First-principles data

CdFeRhSc (I-4m2)
functional: PBEsol
lattice parameter along the a axis: 4.452 Å
lattice parameter c: 6.274 Å
mass density: 8.442 g/cc
mean nearest-neighbor separation: 2.723 Å
average distance d_avg from Fe to the 8 nearest atoms: 2.723 Å

Nb2ZrN3 (P4/nmm)
functional: r2SCAN
mass density: 7.887 g/cc
mean nearest-neighbor separation: 2.214 Å
lattice parameter along the a axis: 3.138 Å
lattice parameter c: 13.64 Å
average distance from the Nb site to its 6 nearest neighbors: 2.241 Å